| compound | system | functional | remark | initial-state Mo 3d binding-energy shift with respect to the Mo_In defect with charge +3 [eV] |
|---|---|---|---|---|
| c-In₂O₃ | complex formed by a Mo substitutional on In and a Mg substitutional on In, charge +2, on the In site with 6 O at 2.18 Å and the In site with 6 O at 2.13 to 2.23 Å, atom: Mo with 6 O at 1.82 to 2.16 Å, part of the defect | r²SCAN ΔSCF | such values missed their lab check, which had only other elements | -0.38 |